| formula | space group | method | ΔHf [eV atom⁻¹] |
|---|---|---|---|
| LiMg2GeO3N | Pmn21 | HSE06 | -1.88 |